DFT results

Task: estimate the r2SCAN+SOC result for iridium substituting for niobium (Ir(Nb)) (site 1 of 3) in Nb₅Si₃ (Fmmm) (1 of 20 replaced).
Answer: density of states within about 0.4 eV of the Fermi level 0.436 states/eV per atom

Task: estimate the MS2 result for Cu₄IrTa (F4̄3m).
Answer: density of states within about 0.4 eV of the Fermi level 0.352 states/eV per atom

Q: What does DFT (r2SCAN) give for Fe6IrSn (C2/m)?
A: The volume is 13 Å³ per atom.

Q: What does hybrid DFT (HSE06) give for the (112̄0) surface plane of In₄HgP₄S (R3m) (6.2 Å thick film)?
A: The mean distance to the nearest neighbour is 2.493 Å, the distance between the film's outermost nuclei is 4.622 Å and the shortest distance between two atoms is 2.416 Å.

Task: estimate the DFT (r2SCAN) result for CoRh4PtNi2 (Cm).
Answer: net moment 0.9 μB per atom

In experiments on Bi2PbO6 (P-31m), the optical gap is 1.92 eV (PbSb2O6 type, diffuse reflectance).
Q: What does hybrid DFT (HSE06) give for Bi₂PbO₆ (P3̄1m)?
A: The calculated band gap is 1.5 eV.

Q: What does HSEsol give for the (112̄0) surface plane of Cu₂Co (P6̄m2) (3.7 Å thick film) (remark: doubtful: it includes the strain energy of another functional's geometry)?
A: The surface energy is 1.8 J/m².

Task: estimate the HSE06+D3 result for MgCaP₂Te₅Se (P1).
Answer: calculated band gap 2.0 eV